Simulation summary

At the HSE06 ΔSCF on r²SCAN+rVV10 geometries level, an I atom (bonded to Hf) of intact adsorbed HfI4 on bare Ge(100), with buckled dimers (p(2×2)) (coverage 0.78 per nm²) (remark: not checked against measurements; less sure, as electrons probably drifted into a level that the hole pulls down; a charge-transfer final state, so the main line may lie higher) shows an E_B(I 3d5/2) − E_B(I 3d5/2, I bonded to Hf in HfI₄ gas) of -1.79 eV.
According to PBEsol ΔSCF on r²SCAN+rVV10 geometries, an I atom (bonded to Si, and to Si of the surface) of intact adsorbed SiI4 on clean NiSi(010) (Pnma setting, b the shortest axis) (coverage 0.89 per nm²) (remark: not checked against measurements; the thin slab distorts; the surface is metastable, as it has a lower form; partly dissociated, with a bond stretched by over 18%; at best metastable, as a reacted form is lower) has an I 3d5/2 binding energy shift relative to I bonded to Si in gas-phase SiI₄ (work function of the adsorbate-free surface added) of -1.93 eV.
According to HSE06 ΔSCF on r²SCAN+rVV10 geometries, an I atom (bonded to Al of the surface) of reacted SiH2I2 (split into H2ISi (on Al and N) and I (on Al)) on clean (101̄0) surface of AlN (coverage 1.08 per nm²) (remark: not checked against measurements; other products may be lower) has an E_B(I 3d5/2) − E_B(I 3d5/2, I bonded to Si in SiH₂I₂ gas) of -2.15 eV.